compound	case	theory	remark	result
amorphous Ga-Zn oxide (Ga:Zn = 2:1)	Ga atom (bonded to 4 O; 3.74 Å from the defect) at an O vacancy with one H 4.1 Å away (charge -1; as H on metal; the missing O was bonded to 2 Ga and 1 Zn; the metals nearest to the vacant site are Zn at 1.3 Å, Ga at 1.4 Å, Ga at 2.5 Å, Ga at 3.3 Å and Ga at 3.7 Å)	LAK on r2SCAN geometries	such values missed their lab check; a learned potential made the glass; metals trap two of the electrons; includes a lasting rearrangement of the glass	quadrupole coupling C_Q of ⁷¹Ga 16.1 MHz
amorphous In-Ga mixed oxide with a molar In-to-Ga ratio of 1:2	Ga atom (bonded to 4 O; 2.83 Å from the defect) at an O vacancy with one H 3.4 Å away (charge +1; as H on metal; the missing O was bonded to 1 In and 3 Ga; the metals nearest to the vacant site are Ga at 1.8 Å, Ga at 2.0 Å, Ga at 2.2 Å, In at 2.7 Å and Ga at 3.3 Å)	DFT (r2SCAN)	such values missed their lab check; a learned potential made the glass	quadrupole coupling C_Q of ⁷¹Ga 29.4 MHz; field-gradient asymmetry η 0.48
am-Ga₂O₃	Ga atom (bonded to 4 O at 1.86 to 1.92 Å), quenched, defect-free, sample ID 7	HSE06 on r2SCAN geometries	such values missed their lab check; a learned potential made the glass	quadrupole coupling C_Q of ⁷¹Ga 14.5 MHz
amorphous In-Ga mixed oxide with a molar In-to-Ga ratio of 1:5	Ga atom (bonded to 4 O; 2.71 Å from the defect) at an O vacancy (charge +2; the missing O was bonded to 1 In and 2 Ga; nearest metals Ga at 2.2 Å, In at 2.3 Å, Ga at 2.7 Å, Ga at 2.9 Å and Ga at 3.3 Å)	HSE06 on r2SCAN geometries	such values missed their lab check; a learned potential made the glass	quadrupole coupling C_Q of ⁷¹Ga 20.8 MHz
amorphous Ga-Zn mixed oxide with a molar Ga-to-Zn ratio of 5:1	Ga atom (bonded to 5 O at 1.91 to 2.07 Å), quenched, defect-free, sample ID 6	HSE06 on r2SCAN geometries	such values missed their lab check; a learned potential made the glass; the sign means little, as η is near 1	quadrupole coupling C_Q of ⁷¹Ga -14.4 MHz
amorphous 1:4:1 indium-gallium-zinc oxide	Ga atom (bonded to 4 O; 2.21 Å from the defect) at an O vacancy (charge 0; the missing O was bonded to 3 Ga; nearest metals Ga at 2.2 Å, Ga at 2.3 Å, Ga at 2.3 Å, Zn at 2.8 Å and Ga at 3.1 Å)	DFT (r2SCAN)	such values missed their lab check; a learned potential made the glass; includes a lasting rearrangement of the glass	quadrupole coupling C_Q of ⁷¹Ga 24.9 MHz; field-gradient asymmetry η 0.50